Simulation summary

r²SCAN+rVV10 run on rhombohedral RbHoSe2(10-14) covered by pyrite-type PdSb2(110) finished: shortest interatomic distance across the interface = 2.59 angstrom, dipole-induced potential shift at the interface = 1.16 eV
r²SCAN+rVV10 run on Pm-3m ThTe(111) on Fm-3m K2S(111) finished: shortest interatomic distance across the interface = 2.92 angstrom, dipole-induced potential shift at the interface = 2.57 eV